[r2SCAN+rVV10] hydroxylated monoclinic HfO2(-111), with 2.3 terminal OH, 2.3 bridging OH and 2.3 H2O per nm², surface O atom (bonded to 2 Hf, and to Si of the adsorbate; 1.2 Å below the adsorbate-free surface's top heavy atom) beside reacted Si2Cl6 (split into Cl4Si2 (on O) and 2 × Cl (on Hf)), coverage 0.76 per nm² (remark: other products may be lower): min. O-Hf bond distance = 2.23 Å, longest O–Hf bond length = 2.43 Å, r(O_surf–Si_ads) = 1.66 Å